DFT results

Compound  Space group  Functional  Logarithmic derivative of the magnetic moment with respect to volume  Hydrostatic bulk modulus [GPa]
ScZr₃Zn₈  P3m1, No. 156  r2SCAN  0.48  106